## In₂PbI₂Br₂ (C2/m, monoclinic)
r²SCAN+rVV10 results
effective mass of electrons in the layer plane: 0.46 m₀
electron density-of-states effective mass: 0.86 m₀
conduction-band effective DOS at 300 K: 2e+19 cm^-3
energy offset of the second conduction band from the first: 1.11 eV
hole effective mass mh*: 0.67 m₀
intralayer hole effective mass: 0.55 m₀

## intermetallic Rh₇Ir₅ (Cmmm, orthorhombic)
r2SCAN results
⟨V_Bader⟩(Rh): 13.3 Å^3
⟨V_Bader⟩(Ir): 14.7 Å^3

## C₁₆H₂₀N₂O₂ (P1, triclinic)
r²SCAN+rVV10 results
occupation n_2p per N atom: 3.3
DOS-weighted average of E − E_VBM over occupied N 2p states: -4.61 eV

## NaOsO₃ (sodium osmium oxide) (R3, rhombohedral)
r2SCAN results
formation energy from the elements: -1.35 eV atom⁻¹

## intermetallic MoNiRh₂ (Pmmn, orthorhombic)
r2SCAN results
Mo 4d PDOS at EF (states/eV/Mo atom): 0.58
Ni 3d PDOS at EF (states/eV/Ni atom): 0.88
Rh 4d PDOS at EF (states/eV/Rh atom): 0.58

## Sc11Pt4Au9 (Cmmm)
r2SCAN results
V/N: 18.9 Å³ per atom

## Rb₃WF₈ (rubidium tungsten fluoride) (Cmc2₁, orthorhombic)
r²SCAN+U results
magnetic moment: 0.08 μB per atom

## RbYTe2O8 (C2/c)
r2SCAN results
⟨V_Bader⟩(Rb): 22.0 Å^3
⟨V_Bader⟩(Y): 12.5 Å^3
⟨V_Bader⟩(Te): 8.8 Å^3
⟨V_Bader⟩(O): 13.5 Å^3

## Ca2CeThP4 (P2/m)
r²SCAN+rVV10 results
⟨V_Bader⟩(Ca): 14.0 Å^3
⟨V_Bader⟩(Ce): 19.7 Å^3
⟨V_Bader⟩(Th): 21.9 Å^3
⟨V_Bader⟩(P): 32.5 Å^3

## intermetallic YCuAuIn (F-43m, cubic)
r2SCAN results
unscreened plasma frequency: 5.39 eV
rms Fermi velocity ⟨v_F²⟩^(1/2): 7.93 ×10⁵ m/s
ρλ: 14.0 ×10⁻¹⁶ Ω m²

## intermetallic Ca₈Cu₂In (C2/m, monoclinic)
r2SCAN results
occupation n_3d per Cu atom: 9.9
occupied Cu 3d band centre relative to EF: -2.96 eV
occupation n_5s per In atom: 1.7
occupied In 5s band centre relative to EF: -5.10 eV
occupation n_5p per In atom: 3.8
occupied In 5p band centre relative to EF: -1.16 eV

## intermetallic Ti₂MnRu (Fm-3m, cubic)
r2SCAN results
distance between the nearest titanium and manganese atoms: 2.63 Å
distance between the nearest titanium and ruthenium atoms: 2.63 Å

## Zr6ZnIn (P4/mmm)
r2SCAN results
Zr 4d PDOS at EF (states/eV/Zr atom): 1.07
Zn 3d PDOS at EF (states/eV/Zn atom): 0.018
In 5s PDOS at EF (states/eV/In atom): 0.013
In 5p PDOS at EF (states/eV/In atom): 0.15

## intermetallic Mg₄Cu₃Ag (P4/mmm, tetragonal)
r2SCAN results
unscreened plasma frequency: 8.17 eV
rms Fermi velocity ⟨v_F²⟩^(1/2): 12.1 ×10⁵ m/s
ρλ: 9.15 ×10⁻¹⁶ Ω m²
minimum plasma energy ħω_p: 7.96 eV
Drude plasma energy (maximum over directions): 8.28 eV
resistivity × MFP along the best axis: 8.88 ×10⁻¹⁶ Ω m²

## CrBiO₄Cl (C2/m, monoclinic)
r2SCAN results
magnitude of e²qQ/h at the Cr site: 9.00 MHz
max. NQR freq. (Cr): 4.79 MHz
main component Vzz of the EFG tensor at Cl: 9.71 ×10²¹ V/m²
ηQ(Cl): 0.95
magnitude of e²qQ/h at the Cl site: 19.2 MHz
max. NQR freq. (Cl): 10.9 MHz

## MnNbS₅ (manganese niobium sulfide) (P2₁/m, monoclinic)
r²SCAN+rVV10 results
Mn 3d PDOS at EF (states/eV/Mn atom): 0.77
Nb 4d PDOS at EF (states/eV/Nb atom): 0.59
S 3p PDOS at EF (states/eV/S atom): 0.23

## intermetallic La₂Y₆Sc (P-6m2, hexagonal)
r2SCAN results
V/N: 33.9 Å³ per atom

## Ac₃InGa₅O₁₄ (actinium indium gallium oxide) (P321, trigonal)
r2SCAN results
V/N: 14.1 Å³ per atom

## intermetallic TiPt₂Cu (I4/mmm, tetragonal)
r2SCAN results
D(EF): 0.43 per eV per atom

## CsRb3Os2O8 (P-3m1)
r²SCAN shifted to the HSE06 gap results
theoretical absorption onset energy minus bandgap: 0.03 eV
energy at which direct absorption first reaches 10 per micrometre: 2.69 eV
α at 589 nm (direct transitions only): 0.00 per μm
ideal solar cell efficiency η (thickness L = 0.5 μm, direct absorption): 8.4 %

## Zr₅Si₃ (zirconium silicide) (I4/mcm, tetragonal)
r2SCAN results
CIELAB lightness: 75
a* value: 0.00
b* value: 4
CIE 1976 a,b chroma: 4

## LaMn2Al9 (P6/mmm)
r2SCAN results
D(EF): 0.33 per eV per atom

## Sc₆SbAs₃S₂ (C2/m, monoclinic)
r2SCAN results
DOS(EF) (with SOC): 0.31 per eV per atom

## intermetallic Ta₃W₂Mo₃ (Immm, orthorhombic)
r2SCAN results
average Bader charge of Ta: 0.63 e
average Bader charge of W: -0.27 e
average Bader charge of Mo: -0.45 e

## Sc₂Sr₃O₅Cl₂ (I4/mmm, tetragonal)
r2SCAN results
distance between the nearest scandium and oxygen atoms: 1.97 Å
distance between the nearest strontium and oxygen atoms: 2.55 Å
distance between the nearest scandium and chlorine atoms: 2.88 Å

## intermetallic Y₄Ru₃Au (P4/mmm, tetragonal)
r2SCAN results
unscreened plasma frequency: 4.62 eV
rms Fermi velocity ⟨v_F²⟩^(1/2): 6.16 ×10⁵ m/s
ρλ: 15.1 ×10⁻¹⁶ Ω m²
minimum plasma energy ħω_p: 4.35 eV
Drude plasma energy (maximum over directions): 5.11 eV
resistivity × MFP along the best axis: 13.2 ×10⁻¹⁶ Ω m²

## BaCaSnSb₂ (barium calcium tin antimonide) (Cmc2₁, orthorhombic)
r²SCAN+rVV10 shifted to the HSE06 gap results
refractive index at 589 nm for light polarized along a: 2.78
real part of the refractive index for E ∥ b at 589 nm: 4.28
index of refraction along c at a wavelength of 589 nm: 4.61

## K₃Rh₂Cl₉ (potassium rhodium chloride) (P6₃/mmc, hexagonal)
r²SCAN+rVV10 results
ab-plane hole mass: 7.6 m₀
mh* (∥ c): 5.7 m₀

## IrAgTeO₆ (P-31c, trigonal), 193Ir Mössbauer spectrum
r2SCAN results
Ir Mössbauer isomer shift with respect to iridium metal: -0.29 mm/s

## intermetallic SrZn₂GaAl (I4mm, tetragonal)
r2SCAN results
Sr 4d PDOS at EF (states/eV/Sr atom): 0.41
Zn 3d PDOS at EF (states/eV/Zn atom): 0.012
Ga 4s PDOS at EF (states/eV/Ga atom): 0.037
Ga 4p PDOS at EF (states/eV/Ga atom): 0.45
Al 3p PDOS at EF (states/eV/Al atom): 0.43

## YSc5Au6 (Immm)
r2SCAN results
R(450 nm): 28 %
R(550 nm): 33 %
R(633 nm): 50 %
R(650 nm): 52 %

## intermetallic BaPtPb₃ (I4mm, tetragonal)
r2SCAN results
average Bader charge of Ba: 1.29 e
average Bader charge of Pt: -1.06 e
average Bader charge of Pb: -0.08 e